Calculated properties

## hydrogenated amorphous silicon carbide (a-SiC:H, 42 at.% H, Si40C44H60 cell), reaction Si-CH3 + HF → Si-F + CH4 of one molecule with one Si-CH3 bond, at one 1.88 Å bond picked for a low transition state, with the attacked Si bonded to 2 C and 2 Si, and the leaving C to 3 H and 1 Si at angles of 108°, 109° and 114° to the bond, with the molecule beside it, before it reacts
r2SCAN+rVV10 results
remark: the glass is a bond-switching model
Si–C distance (attacked atom to leaving atom): 1.88 angstrom
distance from the molecule-derived F to the attacked Si site: 4.15 angstrom
interatomic distance between the reacting molecule's F and the migrating H: 0.96 angstrom
internuclear distance r from the migrating H to the leaving-group C: 3.75 angstrom

## clean Mo(110) surface, (diisopropylamino)silane adsorbed, 1.12 nm² cell, gas at 10 Pa
transition-state theory on r2SCAN+rVV10 results
lg θeq for molecular adsorption at 250 °C, with no reactions considered: 0.0

## bond-breaking step that turns adsorbed Ti(NH2)Cl into adsorbed Ti(NH)Cl plus hydrogen adatom on N/Ti-terminated TiN(100)
optB88-vdW//rev-vdW-DF2 results
remark: this method puts whole depositions too far uphill
reaction energy E_rxn, non-interacting separate adsorbates: 0.59 eV

## gaseous WH2⁻, sextet, anion of: tungsten dihydride
ωB97M-V//ωB97X-D3(BJ) results
electronic spin-state splitting E_quartet − E_sextet: 0.15 eV

## amorphous In-Ga-Zn oxide (In:Ga:Zn = 1:4:1), Ga atom (bonded to 5 O; 2.45 Å from the defect) at interstitial H (charge -1; as H on metal; nearest metals Ga at 1.6 Å, Ga at 2.5 Å, In at 2.7 Å, Ga at 2.9 Å and Ga at 3.4 Å)
LAK on r2SCAN geometries results
remark: such values missed their lab check; a learned potential made the glass; usually not the lowest form at this charge
NQCC C_Q for Ga-71: -19.5 MHz

## elementary step CH2C(O)CHCHCHCH* + * → CHCHCHCHC(CH)O* + H* on Ir(211)
harmonic transition-state theory on rev-vdW-DF2 results
remark: this method missed its lab check on barriers
log10 k_fwd (s⁻¹) at 200 °C: 7.7
log10 k_fwd (s⁻¹) at 300 °C: 8.7
log10 k_fwd (s⁻¹) at 400 °C: 9.4
log10 of the reverse rate coefficient in s⁻¹ per surface site at 300 °C, for unit coverages of the reacting species: 5.1

## individual Cl atom on the (0001) surface of Co
RPBE results
remark: the same calculation in r2SCAN+rVV10 missed its lab check on barriers
adatom migration barrier for hopping in the most favourable direction: 0.144 eV

## HfO2 film on the In-terminated InP(001) substrate, In atom (bonded to 2 O at 2.12 to 2.14 Å and 2 P at 2.54 to 2.57 Å; 0.6 Å into the InP from the interface) in a stack
r2SCAN ΔSCF on HSE06 geometries results
remark: atoms' shifts narrowly missed their lab check; one small model of the interface
ΔBE(In 3d) vs. the InP interior mean: 0.14 eV

## gas-phase dissociative ionization e⁻ + SiMe3(NEtMe) → SiMe2(NEtMe) + CH3⁺ + 2 e⁻
B2GP-PLYP-D3(BJ)//ωB97X-D3(BJ) results
remark: not checked against measurements
minimum energy thermochemically required for the reaction at 0 K: 13.54 eV

## sapphire (aluminium oxide), substitutional C on the O site complexed with substitutional N on the O site (C_O–N_O), charge +1, spin 1, about C1 symmetry, nucleus: Al with 5 O at 1.86 to 1.98 Å and 1 N at 1.96 Å, 2.76 Å from the atom with the most spin
r2SCAN on HSE06 geometries results
remark: the ground state is unsure; the isotropic part lacks core polarization
a_iso(²⁷Al): 38.2 MHz
axial hyperfine coupling constant b of ²⁷Al with A∥ = a + 2b: 2.88 MHz

## first intermediate (INT1) of H3PO4-promoted hydrolytic Si–N scission in the SiN_x model cluster Si(NHSiH3)F2-NHSiH3 in water, 3 further explicit waters, etchant at 1 mol/L, associative path; at this point: adduct
B3LYP-D4/C-PCM results
Si–N distance to the leaving group: 1.741 angstrom
Si–O bond distance (new bond): 1.828 angstrom
angle between the newly bound group and the leaving group at the reaction center: 90 degrees

## Ge (Fd-3m) with Ga on 0.463% of the Ge sites (2.0×10²⁰ cm⁻³), periodic array of neutral dopants, at the undoped r2SCAN lattice, no spin-orbit coupling, conduction band edge taken at L
TASK on r2SCAN geometries results
remark: not checked against measurements
EV − EF (undoped host with the same number of holes in jellium): 0.169 eV

## the aqueous cleavage of the Si-O bond of Si(CH3)2F-OSiH3 (a cluster model of a low-k organosilicate) by HF, 3 further explicit waters, etchant at 1 mol/L, associative path
ωB97M-V/C-PCM//B3LYP-D4 results
remark: this method missed its lab check
G_rel of the reactant complex (RC) at 25 °C, with the infinitely separated reactants set to zero: 36.2 kJ mol⁻¹
relative Gibbs free energy of TS1 (Si-F bond forming and 2 H transfers, 25 °C, separated reactants set to zero): 77.9 kJ mol⁻¹
Gibbs free energy of the intermediate (adduct) relative to the separated reactants at 25 °C: 78.2 kJ mol⁻¹
free-energy change from the separated reactants to the second transition state (Si–O bond scission accompanied by hydrogen transfer) at 25 °C: 78.1 kJ mol⁻¹
relative free energy of the product complex (PC) at 25 °C, with the sum of the isolated reactants set to zero: 26.4 kJ mol⁻¹

## gas-phase reaction Fe(dmap)2 + H2O → Fe(OH)(dmap) + Hdmap, dmap: 1-dimethylamino-2-propoxo
transition-state theory on ωB97M-V//PBE0-D3(BJ) results
remark: not checked against measurements; the saddle lies below the separated products; a ground state's spin is unsure; the reactants first form a complex; the barrier from the reactants' complex may be much higher
log10 of the pseudo-first-order rate coefficient (s⁻¹) at 200 °C under 100 Pa of the co-reactant: 3.5
log10 of the pseudo-first-order rate coefficient (s⁻¹) at 300 °C under 100 Pa of the co-reactant: 4.6
log10 of the pseudo-first-order rate coefficient (s⁻¹) at 400 °C under 100 Pa of the co-reactant: 4.3

## amorphous InGaZnO4 of low density (4.75 g/cm³), O atom (bonded to 1 In, 1 Ga and 1 Zn; to 1 Ga and 2 Zn without the defect; 2.65 Å from the defect) at an O vacancy (charge 0; the missing O was bonded to 2 In and 1 Ga; nearest metals In at 1.5 Å, Ga at 1.9 Å, Zn at 3.0 Å, In at 3.1 Å and Ga at 3.4 Å)
r2SCAN results
remark: such values missed their lab check; a learned potential made the glass; includes a lasting rearrangement of the glass
¹⁷O quadrupolar coupling constant C_Q: 5.16 MHz
asymmetry ηQ of the quadrupole coupling tensor: 0.63

## amorphous In–Ti mixed oxide, In:Ti = 5:1 in at.%
DD-RSH-CAM (Thomas-Fermi range) results
remark: a learned potential made the glass; not checked against measurements; this method's gaps are too wide, to judge by measurements on In-Ga-Zn oxides; larger cells give narrower gaps
calculated bandgap with tail states included: 3.97 eV

## Ge in Fd-3m, Ga on Ge's site at the Lomer edge dislocation, Burgers vector 1/2⟨110⟩, line along ⟨110⟩, glide plane (001), core structure: 5/7 ring, one defect per 16.1 Å of line
r2SCAN results
remark: this method missed its lab check in Si; the clean dislocation would itself be charged; the crystal between the cell's cores is strongly sheared
dislocation binding energy of the defect with charge -1, positive if attractive: 0.46 eV

## clean GaSb (110) facet, reaction As (adatom) + Sb (top layer) → As (top layer) + Sb (adatom) (an adatom's exchange into the top layer), 1.58 nm² cell
rev-vdW-DF2//r2SCAN+rVV10 results
remark: not checked against measurements; a lower path may exist
activation energy Ea: 0.55 eV
Ea,rev: 0.81 eV
energetic span δE, max(Ej − Ei) with state j after state i: 0.61 eV

## model Ru native oxide: disordered RuO2 overlayer on Ru(0001), 3.8 OH per nm², reaction Hacac → acac* + H* (by O-H scission; Hacac = acetylacetone (enol)), 1.57 nm² cell, gas at 10 Pa
transition-state theory on rev-vdW-DF2//r2SCAN+rVV10 results
remark: this method missed its lab check on sticking probabilities; a lower path may exist; its electronic state is in doubt; one patch of a glass that a learned potential made; the product can fall back, so it assumes a further step that takes 1 s
log₁₀ of the net reaction rate per surface site (s⁻¹) at 150 °C, side reactions ignored: -4.6
log₁₀ of the net reaction rate per surface site (s⁻¹) at 250 °C, side reactions ignored: -6.6
log₁₀ of the net reaction rate per surface site (s⁻¹) at 350 °C, side reactions ignored: -7.9
log₁₀ of the net reaction rate per surface site (s⁻¹) at 450 °C, side reactions ignored: -8.8

## pristine RuAl(110), surface Ru atom (bonded to H, 6 Al and 4 Ru; 0.1 Å above the adsorbate-free surface's top heavy atom) beside reacted EtSH (split into C2H5S (on Ru) and H (on Ru)), coverage 1.00 per nm²
RPBE ΔSCF on r2SCAN+rVV10 geometries results
remark: its lab check passed, but had no case like this; its calibration, in a metal, may not carry over; other products may be lower
ruthenium 3d5/2 electron binding energy below the Fermi level after calibration against a single experimental peak: 278.65 eV

## elementary step CH2CH2I* + * → CH2ICH* + H* on Ru(0001)
harmonic transition-state theory on r2SCAN+rVV10//rev-vdW-DF2 results
remark: the same calculation in rev-vdW-DF2 missed its lab check on barriers; only an estimate, as no saddle converged; a reactant or product has no intact minimum
log10 of the reverse rate coefficient in s⁻¹ per surface site at 300 °C, for unit coverages of the reacting species: 9.1

## electron-impact ion-pair formation from gas-phase Co(CO)2(NO)(OH2) producing Co(CO)2(NO)⁻ and H2O⁺
B2GP-PLYP-D3(BJ)//ωB97X-D3(BJ) results
remark: not checked against measurements
minimum energy thermochemically required for the reaction at 0 K: 11.37 eV

## a-Ga2O3, O atom (bonded to 3 Ga; 2.51 Å from the defect) at an O vacancy holding one H (charge +1; as H on metal; the missing O was bonded to 3 Ga; nearest metals Ga at 1.7 Å, Ga at 2.0 Å, Ga at 2.0 Å, Ga at 2.9 Å and Ga at 3.1 Å)
LAK on r2SCAN geometries results
remark: such values missed their lab check; a learned potential made the glass
¹⁷O quadrupolar coupling constant C_Q: 6.47 MHz

## 4H-carborundum, substitutional B on the C site complexed with substitutional N on the C site (B_C–N_C), in its lowest form at each charge
DD-r2SCAN results
remark: not checked against measurements
minimum principal component of the elastic dipole tensor for q = 0 (positive = expansive): 2.6 eV
intermediate principal elastic dipole component, charge 0 (sign convention: positive = expansive): 3.2 eV
maximum eigenvalue of the elastic dipole tensor Pij for q = 0 (positive = expansive): 3.7 eV